Within DFT (r2SCAN), NaInBr$_4$ [P2$_1$2$_1$2$_1$] (remark: signs depend on the cell's orientation) is found to have a d$_{14}$ (SHG) of -0.66 pm/V.